First-principles data

Formula & Space group & Case & Method & Remark & Result \\
\hline
FeNa2F5 & C2/c & - & HSE06 hybrid DFT & - & net magnetization 0.00 μB per atom \\
cubic double perovskite TaScBa2O6 & - & (100) facet, atoms: as cut & G₀W₀@r2SCAN, with the vacuum from r2SCAN & from the mean of two faces 2.3 eV apart & ionization energy (G0W0) 5.69 eV; electron affinity from one-shot GW 0.48 eV \\
Pt4Rh5 & I4/mmm & - & r2SCAN meta-GGA & the magnetic order is undecided & site magnetic moment (max.) 0.63 Bohr magnetons; μ_0M_s 0.35 T; modulus of the electron spin polarization P(EF) 31 %; E(lowest non-FM order) − E(FM) 2 meV per magnetic atom \\
In2CuAsS2 & I-4m2 & (001) facet & r2SCAN meta-GGA & - & surface energy γ 0.27 J m-2 \\